First-principles data

r2SCAN+rVV10 predicts that SnTaMoS6 (P3m1) (at a pressure of 1.5 GPa) has an a of 3.420 Å, a lattice constant c of 17.23 Å, a ρ of 5.593 g/cm³, a mean nearest-neighbor separation of 2.476 Å, a distance from sulfur to the closest atom in its first coordination shell of 2.445 Å and a longest S bond length in the first coordination shell of 2.508 Å.

DFT-PBEsol gives CoIrAgCu (Pmm2) a Poisson's ratio from the Hill-averaged bulk and shear moduli of 0.363, a longitudinal sound speed in the polycrystalline material of 4.633 km s⁻¹, a transverse elastic wave velocity in the polycrystal of 2.149 km s⁻¹ and an elastic Debye temperature θD of 304.0 K.